First-principles data

Calculations on KLaAs [Imm2] with r²SCAN yield an energy of formation of -0.76 eV/atom. Calculations on In3 Lu3 S4 Se2 [P1] with PET-OMAD-S (machine-learned potential) yield an energy of formation of -1.23 eV/atom. Calculations on Y2Ru6Al3B [P-6m2] with HSE06 (remark: doubtful: it relaxed to a cell whose proportions differ from the given one's by over 8%) yield an energy of formation of -0.42 eV/atom. With r²SCAN, we obtain for Al4 Co5 Cu1 [P4/mmm] an energy of formation of -0.35 eV/atom.